Simulation summary

Q: What does PET-OMat-S (machine-learned potential) give for NdReGe (P4/nmm)?
A: The E_f is -0.32 eV per atom.

Task: estimate the rVV10 result for TiMoS2TeSe (P3m1) ((2,2) superlattice).
Answer: E_f -0.82 eV per atom

Task: estimate the DFT-r2SCAN result for MgZnC (P4/mmm) ((4,4) superlattice).
Answer: E_f 0.37 eV per atom

Q: What does DFT-HSE06 give for post-perovskite magnesium metagermanate (Cmcm)?
A: The E_f is -2.11 eV per atom.
When MgGeO3 (phase not stated) is measured, the formation enthalpy is -1208.3 kJ/mol, or -2.5046 eV/atom (298 K).

Q: What does DFT-r2SCAN give for SrYO2Br (I4mm)?
A: The E_f is -3.19 eV per atom.

Q: What does DFT-r2SCAN give for Ca2AgN (Cmcm)?
A: The E_f is -0.72 eV per atom.

Q: What does vdW-DF2 give for CrFe2Co (I-4m2) (remark: doubtful: it includes the strain energy of another functional's geometry)?
A: The E_f is 0.14 eV per atom.

Task: estimate the DFT-r2SCAN result for Pb2CdSnSe2S2 (Pm) ((3,3) superlattice).
Answer: E_f -0.59 eV per atom